* otherwise hydrogen-covered silicon (001)-(2×1) surface, reaction Ge2H6(g) → GeH3* + GeH3* (dissociative adsorption; GeH3 goes to the Si atom and GeH3 to the As atom) at the two atoms of one dimer (bare Si and bare As), 2.36 nm² simulation cell: rev-vdW-DF2//r2SCAN+rVV10 (remark: r2SCAN+rVV10 missed its lab check on barriers) activation energy from the adsorbed state 0.55 eV, apparent barrier referenced to separated reactants 0.14 eV, ΔE‡_rev 0.67 eV, effective energy barrier (largest climb from any state to any later state on the path) 0.55 eV
* adsorbate-free Cu(111), surface Cu atom (bonded to 9 Cu, and to P of the adsorbate; level with the adsorbate-free surface's top heavy atom) beside reacted POCl3 (split into Cl2OP (on Cu) and Cl (on Cu)), 1.14 nm⁻² coverage: PBEsol ΔSCF on r2SCAN+rVV10 geometries (remark: its lab check passed, but had no case like this; other products may be lower) copper 2p3/2 electron binding energy below the Fermi level after calibration against a single experimental peak 933.17 eV, Cu 2p3/2 binding energy shift relative to the substrate peak 0.36 eV
* alpha-quartz silica, complex of the O self-interstitial and Sn substituting for Si, charge +2, spin 1, about C1 symmetry, nucleus: O with 1 Si at 1.62 Å and 1 Sn at 1.94 Å, 2.61 Å from the atom with the most spin: DFT-HSE06 smallest-magnitude principal value of the ¹⁷O hyperfine tensor -0.41 MHz, intermediate-magnitude principal value of the ¹⁷O hyperfine tensor -0.50 MHz, ¹⁷O A-tensor eigenvalue of largest magnitude -7.25 MHz, core correction A1c to the ¹⁷O Fermi-contact hyperfine coupling 1.59 MHz
* niobium [Im-3m], interstitial H (H_i) diffusion, tunneling neglected, 1 bar H2, assuming a dilute solution and no compound formation: PBEsol + harmonic transition-state theory on rescaled r2SCAN geometries and vibrations (remark: the same calculation in r2SCAN missed its lab check on activation energies; rough, as the barrier is comparable to kT; beyond the dilute limit, so only a formal value) log10 permeability in atoms/(m·s) at 100 °C 23.9, log10 permeability in atoms/(m·s) at 400 °C 21.8, log10 permeability in atoms/(m·s) at 800 °C 20.9
* the reaction Rh(CH2CHCH2)3* → Rh(CH2CHCH2)2* + CH2CHCH2* on Rh(111) precovered with 3.8 NH per nm², 1.57 nm² cell: r2SCAN+rVV10//rev-vdW-DF2 (remark: the same calculation in rev-vdW-DF2 missed its lab check on clean surfaces' barriers; only an estimate, as no saddle converged; the slab's lower magnetic state isn't used) Ea from the adsorbed reactant 0.44 eV
* monoclinic hafnium oxide [P21/c], vanadium substituting for Hf, net magnetization 0 μB (q = +1), 1 μB (q = 0): DFT-r2SCAN (remark: this method missed its lab check) (0/1+) charge transition level above the VBM 1.33 eV, (0/1+) charge transition level below the CBM 3.26 eV
* amorphous 1:3:2 indium-gallium-zinc oxide, O atom (bonded to 2 In and 2 Zn; to 2 In and 1 Zn without the defect; 3.82 Å from the defect) at interstitial H (charge -1; as a hydroxyl; nearest metals Ga at 2.4 Å, Ga at 2.5 Å, Zn at 2.6 Å, Zn at 2.7 Å and In at 2.8 Å): DFT-r2SCAN (remark: not checked against measurements; a learned potential made the glass; metals trap two of the electrons, and in HSE06 such forms are almost never as stable as charge +1; without the cell's charged background, about 0.2 eV higher per unit of positive charge; with the core hole its sign may differ) ΔEB(O 1s, initial state) with respect to the pristine-film O average 0.30 eV, initial-state O 1s core-level binding energy shift relative to the same atom in the defect-free structure 0.61 eV
* aqueous [SbF(OH)2(H2O)], seesaw, singlet: ωB97M-V/SMD//B3LYP-D4 with no outer waters Wiberg index for the antimony–fluorine bond 0.50, Wiberg index W_Sb–OH 0.70, WBI(Sb–OH₂) 0.16
* the gas-phase dissociative ionization e⁻ + BH(NMe3) → BH + NMe3⁺ + 2 e⁻: ωB97M-V//ωB97X-D3(BJ) (remark: not checked against measurements; a ground state's spin is unsure) thermodynamic threshold (T = 0 K) 8.78 eV
* gas-phase reaction NHNH → H2 + N2: r2SCAN-D4//PBE0-D3(BJ) (remark: not checked against measurements) 298 K enthalpy of reaction -181.7 kJ/mol
* the gas-phase dissociative ionization e⁻ + HfF4 → HfF3 + F⁺ + 2 e⁻: r2SCAN-D4//ωB97X-D3(BJ) (remark: not checked against measurements) thermodynamic threshold (T = 0 K) 24.43 eV
* YPdZn [Pnma], crystal structure from r2SCAN, cell edges b, a, c in order of increasing length: HSE06 + Boltzmann transport with a constant relaxation time (remark: the same calculation in r2SCAN missed its lab check on Hall coefficients for a constant mean free path; so anisotropic that a polycrystal's value can lie far from the mean) normal Hall coefficient at 295 K (low field along a, negative for n-type conduction) 2.07 ×10⁻¹⁰ m³/C, ordinary Hall coefficient R0 at 295 K in a weak field parallel to b (negative for electron-like carriers) 4.80 ×10⁻¹⁰ m³/C, normal Hall coefficient at 295 K in a weak magnetic field parallel to c (negative for n-type conduction) 1.85 ×10⁻¹⁰ m³/C, low-field ordinary Hall constant at 295 K, averaged over field directions (positive if hole-like) 2.91 ×10⁻¹⁰ m³/C